Computed values

Formula, Symmetry, Method, Fermi-surface rms of the electron group velocity [×10⁶ m/s], Electron–phonon coupling-weighted log-average phonon energy ħω_log [meV], Coupling-weighted RMS phonon energy [meV], EPC constant λ × second moment of the phonon energy ⟨ω²⟩ [meV²], λ-weighted median phonon energy [meV], Maximum phonon energy [meV]
Au2SrSi2, I4/mmm, PBEsol + SOC, 0.84, 12, 20, 180, 8.1, 49
HfY2N3, Immm, PBEsol + SOC, 0.89, 34, 44, 710, 45, 71